Computed values

Pb$_3$S$_2$Se (space group C2/c) by GGA-PBEsol (remark: without LO-TO splitting) -> maximum zone-center phonon frequency (no LO-TO splitting) 209 1/cm
Pb$_2$SnSe$_2$Te (space group P-3m1), +1.5% equibiaxial strain in (10-10) by r2SCAN+SOC -> energy relative to the unstrained structure 3.281 meV/atom, mean in-plane normal stress in the tension-positive convention 1.142 GPa
Mn$_2$Co (space group P-3m1) by r²SCAN -> theoretical bandgap 0.00 eV
ScPtCuIn (space group F-43m) by BEEF-vdW -> ΔE$_f$ -0.63 eV/atom
ordered Cs$_{0.2}$K$_{0.2}$Na$_{0.6}$H (space group Cm) by PET-MAD-S 1.6 (machine-learned potential) -> ΔE$_f$ -0.20 eV/atom
Cu$_2$CdGeTe$_4$ (space group I-42m) by GGA-PBEsol (remark: without LO-TO splitting) -> maximum zone-center phonon frequency (no LO-TO splitting) 220 1/cm
Mn5FeAl3 (space group Fmm2) by GGA-PBEsol -> ΔE$_f$ -0.28 eV/atom
Mo$_2$SnN (space group P6$_3$/mmc) by HSE12s -> theoretical bandgap 0.00 eV